* Cu$_3$Mn$_3$Se$_8$ [R$\bar{3}$m, rhombohedral]: r2SCAN nearest neighbours (Cu–Se) 2.37 Å, nearest neighbours (Mn–Se) 2.51 Å
* Ca2HfTiO6 [P21/c]: r²SCAN shifted to the HSE06 gap onset of direct absorption at 1 per μm 4.71 eV, computed onset above band gap 0.08 eV, onset of direct absorption at 10 per μm 4.90 eV, direct absorption at 589 nm 0.00 per μm, efficiency of an ideal solar cell 0.5 μm thick by direct absorption 0.0 %
* Mn$_2$Ni$_3$Si [P6$_3$/mmc, hexagonal]: r2SCAN shear modulus 104 GPa, Young's modulus 258 GPa, Poisson ratio 0.24, density 7.29 g/cm³, hydrostatic bulk modulus 167 GPa, universal anisotropy index 0.10
* low carnegieite (NaAlSiO$_4$): r2SCAN mean electron mass 0.50 m_e
* Fe2RhBr8 [Cm]: r²SCAN+U+rVV10 volume 28.9 Å³/atom
* CaAg$_3$Rh$_4$O$_{12}$ [Im$\bar{3}$, cubic]: r2SCAN energy of formation -0.94 eV/atom
* SrMnNiAs$_2$ [I$\bar{4}$m2, tetragonal]: r2SCAN energy of formation -0.77 eV/atom
* YGaBr [P-3m1]: r²SCAN+rVV10 resistivity times mean free path along worst axis 314 ×10⁻¹⁶ Ω m²
* Cu$_4$HfTe$_4$ [I$\bar{4}$2m, tetragonal]: r²SCAN+rVV10 shifted to the HSE06 gap refractive index at 589 nm (across c) 3.55, refractive index at 589 nm (along c) 3.58
* Ca$_8$Mg$_2$Ir [C2/m, monoclinic]: r2SCAN colour CIELAB (L*) 81, colour CIELAB (a*) -1, colour CIELAB (b*) 6, colour CIELAB (C*) 7
* Y2Pd5Cu5 [Pmmm]: r2SCAN interband ε2 (3 eV) 11, interband ε2 (5 eV) 6.2
* Ir$_5$In$_6$ [Immm, orthorhombic]: r2SCAN plasma frequency 4.11 eV, rms Fermi velocity 5.89 ×10⁵ m/s, resistivity times mean free path 19.6 ×10⁻¹⁶ Ω m², lowest plasma frequency 3.05 eV, highest plasma frequency 5.26 eV, resistivity times mean free path along best axis 11.5 ×10⁻¹⁶ Ω m²
* Ba$_4$SrIn$_5$Sn [P$\bar{6}$m2, hexagonal]: r2SCAN electrons per atom (filled shells, Ba 5p) 6.0, band centre from the Fermi level (filled shells, Ba 5p) -14.33 eV, electrons per atom (filled shells, In 5s) 1.3, band centre from the Fermi level (filled shells, In 5s) -5.25 eV, electrons per atom (filled shells, In 5p) 2.6, band centre from the Fermi level (filled shells, In 5p) -2.16 eV
* VC10O6N3H8 [C2]: r²SCAN+rVV10 mean Bader charge (V) 2.22 e, mean Bader charge (C) 0.65 e, mean Bader charge (O) -1.12 e, mean Bader charge (N) -1.37 e, mean Bader charge (H) 0.26 e
* Mn$_3$NiP$_2$ [Pmc2$_1$, orthorhombic]: r2SCAN site moments (Ni) 0.18 μB
* Sr$_6$TiIr$_2$O$_{12}$ [C2/m, monoclinic]: HSE06 sizes of the largest moments within atomic spheres (Ir) 0.48 μB, sizes of the largest moments within atomic spheres (O) 0.25 μB